DFT results

With PBEsol (partly with r²SCAN force constants) + T-matrix and Boltzmann transport, we obtain for Ag_{C} in 4H-silicon carbide (4H, hexagonal carbon site, +3 charge state, electron-phonon scattering neglected, isotropic average) (remark: the same calculation in r2SCAN missed its lab check on dopants that give free carriers; the defect's scattering is probably a little low; from a small supercell, whose images affect the defect strongly) a defect concentration giving ΔκL/κL,0 = −10% at 300 K of 2.6e+18 cm⁻³ and a defect concentration giving ΔκL/κL,0 = −50% at 300 K of 4.4e+19 cm⁻³.

With PBEsol (partly with r²SCAN force constants) + T-matrix and Boltzmann transport, we obtain for Mg_{Al} in wurtzite aluminum nitride (-1 charge state, excluding phonon scattering by free carriers, isotropic average) (remark: the same calculation in r2SCAN missed its lab check on dopants that give free carriers; the defect's scattering is probably a little low) a defect concentration giving ΔκL/κL,0 = −10% at 300 K of 4.1e+19 cm⁻³ and a defect concentration giving ΔκL/κL,0 = −50% at 300 K of 6.3e+20 cm⁻³.

With r²SCAN + T-matrix and Boltzmann transport, we obtain for Cl on C's site in C in Fd-3m (charge +1, no free-carrier scattering) (remark: this method missed its lab check on dopants that give free carriers) a defect concentration giving ΔκL/κL,0 = −10% at 300 K of 9.7e+17 cm⁻³ and a defect concentration giving ΔκL/κL,0 = −50% at 300 K of 1.4e+19 cm⁻³.

With PBEsol (partly with r²SCAN force constants) + T-matrix and Boltzmann transport, we obtain for Fe_{Si} in diamond cubic silicon in No. 227 (q = -1, 1 unpaired spin, without phonon-carrier scattering) (remark: the same calculation in r2SCAN missed its lab check on dopants that give free carriers; leaves out scattering by the defect's spin or reorientation; rough, as its electronic state depends on the k-points) a defect concentration giving ΔκL/κL,0 = −10% at 300 K of 8.4e+17 cm⁻³ and a defect concentration giving ΔκL/κL,0 = −50% at 300 K of 3e+19 cm⁻³.

Calculations on Cu on Al's site in α-Al2O3 in R-3c (charge -2, Cu relaxed off the site, no free-carrier scattering, averaged over directions) with HSE06 (partly with r²SCAN force constants) + T-matrix and Boltzmann transport (remark: the same calculation in r2SCAN missed its lab check on dopants that give free carriers; the defect's scattering is probably a little low; may not be converged in the phonon mesh) yield a defect concentration giving ΔκL/κL,0 = −10% at 300 K of 2.4e+19 cm⁻³ and a defect concentration giving ΔκL/κL,0 = −50% at 300 K of 3.8e+20 cm⁻³.

Calculations on P_{Ga} in alpha-gallium oxide (+2 charge state, excluding phonon scattering by free carriers, isotropic average) with HSE06 (partly with r²SCAN force constants) + T-matrix and Boltzmann transport (remark: the same calculation in r2SCAN missed its lab check on dopants that give free carriers; the defect's scattering is probably a little low) yield a defect concentration giving ΔκL/κL,0 = −10% at 300 K of 1.2e+20 cm⁻³.

Calculations on Er_{Ga} in zinc-blende gallium arsenide in No. 216 (neutral charge state) with HSE06 (partly with r²SCAN force constants) + T-matrix and Boltzmann transport (remark: the same calculation in r2SCAN missed its lab check; from a small supercell, whose images affect the defect strongly) yield a defect concentration giving ΔκL/κL,0 = −10% at 300 K of 2.9e+18 cm⁻³ and a defect concentration giving ΔκL/κL,0 = −50% at 300 K of 7.8e+19 cm⁻³.

With PBEsol (partly with r²SCAN force constants) + T-matrix and Boltzmann transport, we obtain for Ca on In's site in zinc-blende InAs in F-43m (charge -1, no free-carrier scattering) (remark: the same calculation in r2SCAN missed its lab check on dopants that give free carriers; the defect's scattering is probably a little low; the host's gap nearly or wholly closes in this functional) a defect concentration giving ΔκL/κL,0 = −10% at 300 K of 3.4e+18 cm⁻³ and a defect concentration giving ΔκL/κL,0 = −50% at 300 K of 7.5e+19 cm⁻³.

With r²SCAN + T-matrix and Boltzmann transport, we obtain for As_{B} in c-boron nitride (neutral charge state) (remark: this method missed its lab check) a defect concentration giving ΔκL/κL,0 = −10% at 300 K of 2e+18 cm⁻³ and a defect concentration giving ΔκL/κL,0 = −50% at 300 K of 3.3e+19 cm⁻³.

Calculations on Cr_{i} in cubic boron arsenide (neutral charge state) with HSE06 (partly with r²SCAN force constants) + T-matrix and Boltzmann transport (remark: the same calculation in r2SCAN missed its lab check; from a small supercell, whose images affect the defect strongly) yield a defect concentration giving ΔκL/κL,0 = −10% at 300 K of 2.4e+17 cm⁻³ and a defect concentration giving ΔκL/κL,0 = −50% at 300 K of 2.6e+18 cm⁻³.

Calculations on Ge on Ga's site in ZnInGaO4 in R3m (ordered model, charge +1, no free-carrier scattering, averaged over directions) with r²SCAN + T-matrix and Boltzmann transport (remark: this method missed its lab check on dopants that give free carriers; the defect's scattering is probably a little low; the real, disordered material conducts heat much less well) yield a defect concentration giving ΔκL/κL,0 = −10% at 300 K of 6.5e+20 cm⁻³.

Calculations on F_{N} in wurtzite gallium nitride (+2 charge state, excluding phonon scattering by free carriers, isotropic average) with PBEsol (partly with r²SCAN force constants) + T-matrix and Boltzmann transport (remark: the same calculation in r2SCAN missed its lab check on dopants that give free carriers; the defect's scattering is probably a little low) yield a defect concentration giving ΔκL/κL,0 = −10% at 300 K of 5.8e+18 cm⁻³ and a defect concentration giving ΔκL/κL,0 = −50% at 300 K of 1e+20 cm⁻³.

Calculations on C_{Mg} in cubic magnesium oxide in No. 225 (q = -2, spin moment 2 μB, C relaxed off-site into an interstitial-vacancy-like configuration, without phonon-carrier scattering) with HSE06 (partly with r²SCAN force constants) + T-matrix and Boltzmann transport (remark: the same calculation in r2SCAN missed its lab check on dopants that give free carriers; the defect's scattering is probably a little low; leaves out scattering by the defect's spin or reorientation) yield a defect concentration giving ΔκL/κL,0 = −10% at 300 K of 1.3e+19 cm⁻³ and a defect concentration giving ΔκL/κL,0 = −50% at 300 K of 1.6e+20 cm⁻³.